compound  symmetry  case  theory  remark  result
amorphous titanium bismuth silicon niobium oxide (Ti0.63Bi0.15Si0.13Nb0.09O1.97)  -  -  DFT-r2SCAN  a learned potential made the glass  ε(0) 26.709
HgRh2Se4  Fd-3m  Rh_Hg  DFT-HSE06  -  acceptor level (1−/0) above E_v 0.84 eV; acceptor level (1−/0) below E_c 0.11 eV
P-3m1 Sb2Te(0001) on C2/c Bi2Se3O10(110)  -  -  r2SCAN+rVV10 with HSE06 band edges  this method failed a lab check: a barrier's change between two metals on one substrate  n-type SBH 1.28 eV
interface between Ga and InGaAs2(110)  -  -  r2SCAN with HSE06 band edges  this method failed a lab check: a barrier's change between two contacts on one III–V crystal; this method failed a lab check: a barrier's change between two nitrides or other such compounds on Si or Ge  n-type SBH 0.14 eV; p-type SBH 0.38 eV
Sn0.244Pb0.756Se  Fm-3m  random substitutional alloy  DFT-HSE06  -  theoretical E_gap 0.41 eV
BaSi(PO4)2  C2/m  Mn_Si, under the most favorable growth conditions for the defect  r2SCAN with HSE06 band edges  -  defect formation energy ΔH_D,q (q = 0, E_F = E_V) 0.24 eV
In0.75Ga0.25As0.75Sb0.25/InP0.6875Sb0.3125 on GaSb(001)  -  -  HSE06 with spin–orbit coupling  -  ΔE_c (InP0.6875Sb0.3125 relative to In0.75Ga0.25As0.75Sb0.25) 0.345 eV; theoretical band gap E_g of In0.75Ga0.25As0.75Sb0.25 0.142 eV; theoretical band gap E_g of InP0.6875Sb0.3125 0.573 eV
Y2Cr3O12 (yttrium chromate(VI))  Fddd  -  DFT-r2SCAN  -  hole polaron coupling constant (Froehlich alpha) 7.01
Ba2Ni3O8  C2/m  p-type carriers  HSE06 with spin–orbit coupling  -  Seebeck coefficient at 900 K and a carrier concentration of 1e+18 cm⁻³ 813 μV K⁻¹; Seebeck coefficient at 900 K and a carrier concentration of 1e+19 cm⁻³ 614 μV K⁻¹; Seebeck coefficient at 900 K and a carrier concentration of 1e+20 cm⁻³ 416 μV K⁻¹; Seebeck coefficient at 900 K and a carrier concentration of 1e+21 cm⁻³ 219 μV K⁻¹
Y4SbAs2  Cmcm  -  r2SCAN+rVV10  -  V_zz(Sb) 11.7 ×10²¹ V/m²; V_zz(As) -2.07 ×10²¹ V/m²; As quadrupolar asymmetry parameter η_Q 0.37
Ti2IrAu2  Cmmm  -  DFT-r2SCAN  -  V_zz(Ir) -2.03 ×10²¹ V/m²; Ir quadrupolar asymmetry parameter η_Q 0.12
LaIrSb  Pnma  -  DFT-r2SCAN  -  V_zz(Ir) 10.1 ×10²¹ V/m²; Ir quadrupolar asymmetry parameter η_Q 0.62
Nb2PdS5  C2/m  holes  r2SCAN with spin–orbit coupling  The undoped crystal's own electrons and holes change the coefficient by 10 μV/K or more up to 10²¹ per cm³ at 300 K, up to 10²¹ at 600 K and up to 10²¹ at 900 K, and the second set's often at heavier doping and lower temperature too. Those values, of which some even have their sign reversed, hang on the overlap, and on giving electrons and holes the same relaxation time. r2SCAN can close a real gap  maximum power factor per unit relaxation time (PF/τ) at 900 K 0.15 ×10¹⁰ W/(m K² s)
CuV2Se2S2  F-43m  -  DFT-r2SCAN  -  spin polarisation P(E_F) 86 %
CuInW2O8  C2/c  W vacancy, in the growth that favours it most  r2SCAN with HSE06 band edges  further charges may be stable  defect formation energy ΔH_D,q (q = -5, E_F = E_V) 6.11 eV; defect formation energy ΔH_D,q (q = -6, E_F = E_V) 7.74 eV
Zn2Al2S5  P21  negative charge carriers (e⁻)  HSE06 with spin–orbit coupling  -  maximum power factor per unit relaxation time (PF/τ) at 300 K 15 ×10¹⁰ W/(m K² s); maximum power factor per unit relaxation time (PF/τ) at 600 K 38 ×10¹⁰ W/(m K² s); maximum power factor per unit relaxation time (PF/τ) at 900 K 53 ×10¹⁰ W/(m K² s)